Computed values

Crystal & Case & Theory & Remark & Result \\
\hline
amorphous HfO$_2$ with 6.7×10¹⁴ OH/cm² & reaction O-[C2H6ClSi]* + HfCl4 → O-HfCl3* + [C2H6ClSi]Cl at a full inhibitor layer of dichlorodimethylsilane (bound by SiMe2Cl2 + H* → SiC2H6Cl* + HCl; 3.3 per nm²), 1.19 nm² cell & HSE06-D3(BJ)//r²SCAN+rVV10 & not checked against measurements; one patch of a glass that a learned potential made & reaction energy (from the separated reactants to the adsorbed products) -0.20 eV; reaction energy (from the separated reactants to the separated products) 0.46 eV \\
OCH$_3$-terminated α-cristobalite SiO$_2$(101) (4.9 OCH$_3$/nm²) & reaction MoCl5 → MoCl4* + Cl* (opening one of the surface's Si-O bonds), 1.63 nm² cell & r²SCAN+rVV10 & not checked against measurements & reaction energy (from the separated reactants to the adsorbed products) 0.98 eV \\
wurtzite CoO(0001) with 5.7 bridging OH per nm² (a model of cobalt's native oxide) & reaction MoCl5 → MoCl4* + Cl* at a full inhibitor layer of butylphosphonic acid (bound by BuPO3H2 → PC4H10O3* + H*; 2.8 per nm²), 1.40 nm² cell & HSE06-D3(BJ)//r²SCAN+rVV10 & not checked against measurements; a product has no bond to the surface, and might desorb; other bonds change too & reaction energy (from the separated reactants to the adsorbed products) -2.46 eV \\
bare Cu(111) & reaction [C6H6N]* + SiH(NMe2)3 → NMe2* + [C6H6N]SiH(NMe2)2 (SiH(NMe2)3 = tris(dimethylamino)silane) at a full inhibitor layer of aniline (bound by aniline → C6H6N* + ½ H2; 5.4 per nm²), 1.48 nm² cell & r²SCAN+rVV10 & not checked against measurements; a surface atom is drawn up, over an unknown barrier & reaction energy (from the separated reactants to the adsorbed products) 1.42 eV; reaction energy (from the separated reactants to the separated products) 2.16 eV \\
(110) face of silicon in which every outermost atom carries one hydrogen atom & reaction Si-H* + GeCl4 → Si-GeCl3* + HCl, 1.25 nm² cell & r²SCAN+rVV10 & not checked against measurements & reaction energy (from the separated reactants to the adsorbed products) -0.19 eV; reaction energy (from the separated reactants to the separated products) 0.07 eV; desorption energy of the gaseous product 0.25 eV \\
amorphous Al$_2$O$_3$ with 7.2×10¹⁴ OH/cm² & reaction O-H* + Ru(acac)2(CO)2 → O-Ru(acac)(CO)2* + Hacac (Ru(acac)2(CO)2 = bis(acetylacetonato)dicarbonylruthenium), 2.22 nm² cell & ωB97M-V//r²SCAN+rVV10 & not checked against measurements; one patch of a glass that a learned potential made; the slab has a lower form & reaction energy (from the separated reactants to the adsorbed products) -0.63 eV; reaction energy (from the separated reactants to the separated products) 1.02 eV; desorption energy of the gaseous product 1.65 eV \\
clean Mo(110) surface & reaction MoF6 → MoF4* + F* + F* at a full inhibitor layer of trimethoxy(propyl)silane (bound by Si(nPr)(OMe)3 → SiC5H13O2* + CH2O* + ½ H2; 2.0 per nm²), 1.54 nm² cell & optB88-vdW//r²SCAN+rVV10 & not checked against measurements; the inhibitors move aside, over an unknown barrier & reaction energy (from the separated reactants to the adsorbed products) -3.04 eV \\
bare (100) face of TiN & reaction MoO2(acac)2 → MoO2(acac)* + acac* (MoO2(acac)2 = bis(acetylacetonato)dioxomolybdenum), 1.78 nm² cell & RPBE//r²SCAN+rVV10 & not checked against measurements & reaction energy (from the separated reactants to the adsorbed products) -1.43 eV \\
clean Ru(0001) surface & reaction CCTBA → C12H9Co2O6* + H* (by C-H scission; CCTBA = dicobalt hexacarbonyl tert-butylacetylene) at a full inhibitor layer of (dimethylamino)trimethylsilane (bound by SiMe3(NMe2) → SiC5H14N* + ½ H2; 1.9 per nm²), 1.57 nm² cell & rev-vdW-DF2//r²SCAN+rVV10 & not checked against measurements; other bonds change too; the inhibitors move aside, over an unknown barrier & reaction energy (from the separated reactants to the adsorbed products) -2.37 eV \\
bare W(110) & reaction Al(iBu)3 → Al(iBu)2* + iBu* (Al(iBu)3 = triisobutylaluminium) at a full inhibitor layer of aniline (bound by aniline → C6H6N* + ½ H2; 2.7 per nm²), less one molecule per cell,, 1.48 nm² cell & rev-vdW-DF2//r²SCAN+rVV10 & not checked against measurements & reaction energy (from the separated reactants to the adsorbed products) -1.49 eV \\
clean Ta(110) surface & reaction RuO4 → Ru* + O* + O* + O* + O* (in which further bonds part too), 1.23 nm² cell & optB88-vdW//r²SCAN+rVV10 & not checked against measurements; other bonds change too & reaction energy (from the separated reactants to the adsorbed products) -15.61 eV \\
clean Co(0001) surface & reaction [C2H5O]* + MoCl5 → Cl* + [C2H5O]MoCl4* at a full inhibitor layer of ethanol (bound by EtOH → C2H5O* + ½ H2; 5.4 per nm²), less one molecule per cell,, 1.47 nm² cell & rev-vdW-DF2//r²SCAN+rVV10 & not checked against measurements; its electronic state is in doubt; the reference layer relaxed to a lower form & reaction energy (from the separated reactants to the adsorbed products) -3.57 eV \\
amorphous TiO$_2$ with 4.1×10¹⁴ OH/cm² & reaction O-H* + Ru(dmpd)2 → O-Ru(dmpd)* + Hdmpd (Ru(dmpd)2 = bis(2,4-dimethylpentadienyl)ruthenium), 1.46 nm² cell & rev-vdW-DF2//r²SCAN+rVV10 & not checked against measurements; one patch of a glass that a learned potential made & reaction energy (from the separated reactants to the separated products, with the surface annealed) 0.34 eV \\
native oxide of molybdenum, modeled as amorphous MoO$_3$ with 4.1 OH per nm² & reaction [C4H12NSi]* + Ru(tmm)(CO)3 → [C4H12NSi]Ru(tmm)(CO)2* + CO (Ru(tmm)(CO)3 = tricarbonyl(trimethylenemethane)ruthenium) at a full inhibitor layer of bis(dimethylamino)dimethylsilane (bound by SiMe2(NMe2)2 + H* → SiC4H12N* + C2H7N; 2.0 per nm²), 1.46 nm² cell & rev-vdW-DF2//r²SCAN+rVV10 & not checked against measurements; one patch of a glass that a learned potential made & reaction energy (from the separated reactants to the adsorbed products) 0.49 eV; reaction energy (from the separated reactants to the separated products) 0.68 eV \\
β-Si3N4(0001) with 6.0 OH and 6.0 NH per nm², carrying the product of O-H* + RuCpEt(CO)2 → O-Ru(C5H5)(CO)2* + C2H6 & reaction Ru(C5H5)(CO)2* + H2 → RuH(CO)2* + CpH, 1.50 nm² cell & optB88-vdW//r²SCAN+rVV10 & not checked against measurements; the slab has a lower form & reaction energy (from the separated reactants to the adsorbed products) 0.25 eV; reaction energy (from the separated reactants to the separated products) 1.62 eV; reaction energy (from the separated reactants to the separated products, with the surface annealed) 1.26 eV; desorption energy of the gaseous product 1.37 eV \\
amorphous WO$_3$, OH coverage 4.1 nm⁻² (native WOx model) & reaction O-H* + MoCl5 → O-MoCl4* + HCl, 1.46 nm² cell & optB88-vdW//r²SCAN+rVV10 & not checked against measurements; one patch of a glass that a learned potential made & reaction energy (from the separated reactants to the separated products, with the surface annealed) -0.85 eV \\
hydroxylated monoclinic ZrO$_2$(-111) with 4.5 bridging OH nm⁻² & reaction Ru(tmm)(CO)3 → Ru(tmm)(CO)2* + CO (Ru(tmm)(CO)3 = tricarbonyl(trimethylenemethane)ruthenium) at a full inhibitor layer of ethanol (bound by EtOH + OH* → C2H5O* + H2O; 4.5 per nm²), 1.33 nm² cell & ωB97M-V//r²SCAN+rVV10 & not checked against measurements; other bonds change too & reaction energy (from the separated reactants to the adsorbed products) 2.15 eV; reaction energy (from the separated reactants to the separated products) 1.37 eV \\
hexagonal-phase La$_2$O$_3$(0001) hydroxylated to 10.0 OH groups/nm² & reaction Ru(EtCp)2 → Ru(EtCp)* + EtCp* (Ru(EtCp)2 = bis(ethylcyclopentadienyl)ruthenium), 1.20 nm² cell & HSE06-D3(BJ)//r²SCAN+rVV10 & not checked against measurements; the slab has a lower form; the surface has many forms, and lower ones may exist & reaction energy (from the separated reactants to the adsorbed products, with the surface annealed) 1.06 eV \\
Ge(100)-(2×1) with two H per dimer, one on each dimer atom & reaction MoF6 → MoF5* + F*, 1.28 nm² cell & rev-vdW-DF2//r²SCAN+rVV10 & not checked against measurements & reaction energy (from the separated reactants to the adsorbed products) 1.07 eV \\
distorted bare cubic TaN(100) surface & reaction HfCpCl3 → Hf(C5H5)Cl2* + Cl* (HfCpCl3 = trichloro(cyclopentadienyl)hafnium), 1.54 nm² cell & r²SCAN+rVV10 & not checked against measurements; a structure isn't fully relaxed; the ideal slab's distortion is peculiar to this cell & reaction energy (from the separated reactants to the adsorbed products, with the surface annealed) -3.39 eV \\